DFT results

| formula | method | remark | result |
|---|---|---|---|
| CH3C(O)2CHC(CH3)O* + O* → CH3C(O)2CHC(CH2)O* + OH* step on the (10-15) surface of Ru | harmonic transition-state theory on optB88-vdW//rev-vdW-DF2 | the same calculation in rev-vdW-DF2 missed its lab check on barriers | log10 k_fwd (s⁻¹ per site, unit coverages) at 200 °C 0.3; log10 k_fwd (s⁻¹ per site, unit coverages) at 300 °C 2.4; log10 k_fwd (s⁻¹ per site, unit coverages) at 400 °C 3.9; log10 of the reverse rate constant in s⁻¹ at 300 °C, per site at unit coverages 0.4 |
| H-elimination step cyclo[C(CH2CH3)CH2CH2CH2CHCH]* → cyclo[C(CH2CH3)CH2CH2CHCHCH]* + H* on an Mo(111) slab | harmonic transition-state theory on r2SCAN+rVV10//rev-vdW-DF2 | the same calculation in rev-vdW-DF2 missed its lab check on barriers | log10 k_fwd (s⁻¹) at 200 °C 11.5; log10 k_fwd (s⁻¹) at 300 °C 11.7; log10 k_fwd (s⁻¹) at 400 °C 11.9; log10 of the reverse rate constant in s⁻¹ at 300 °C, per site at unit coverages 5.8 |